Q: What does r2SCAN with HSE06 band edges give for the point defect Ce_Ba in tetragonal BaTiO3 in P4mm (remark: the perfect host is probably unstable at 0 K; such peaks were too low in GaN; not checked against measurements)?
A: The vertical emission energy for radiative hole capture by the +1 state is 1.17 eV.

Task: estimate the r2SCAN with HSE06 band edges result for the point defect Bi_La in hexagonal La2O3 (remark: such peaks were too low in GaN).
Answer: vertical emission energy for radiative hole capture by the -2 state 2.61 eV

Q: What does r2SCAN+rVV10 with HSE06 band edges give for the point defect P_i in ordered GeSe0.75S0.25 in P-1 (alloy with ordered site occupancies) (remark: a lower state may be missing; such peaks were too low in GaN)?
A: The luminescence band maximum for radiative capture of an electron by the defect with charge +2 is 1.02 eV.

Task: estimate the r2SCAN+rVV10 with HSE06 band edges result for Pt on Ge's site in cristobalite-like GeSe2 in I-42d (remark: a lower state may be missing; such peaks were too low in GaN).
Answer: luminescence band maximum for radiative capture of an electron by the defect with charge 0 1.12 eV

Task: estimate the r2SCAN with HSE06 band edges result for the point defect Rh_Al in ordered AlSb0.125As0.875 in F-43m (ordered alloy, 16e site, first shell of 3 As and 1 Sb atoms, mean neighbour distance 2.49 Å) (remark: such peaks were too low in GaN).
Answer: luminescence band maximum for radiative capture of an electron by the defect with charge +1 0.80 eV

Q: What does r2SCAN with HSE06 band edges give for Ba on Nb's site in B-Nb2O5 in C2/c (remark: such peaks were too low in GaN)?
A: The luminescence band maximum for radiative capture of an electron by the defect with charge 0 is 1.14 eV.

Q: What does r2SCAN+rVV10 with HSE06 band edges give for Nb on Al's site in In3AlAs4 in P-43m (an ordered alloy) (remark: such peaks were too low in GaN)?
A: The vertical emission energy for radiative hole capture by the 0 state is 0.45 eV.

Q: What does r2SCAN with HSE06 band edges give for the point defect Ni_i in cubic CeO2 (remark: a lower state may be missing; such peaks were too low in GaN)?
A: The vertical emission energy for radiative hole capture by the +1 state is 1.08 eV.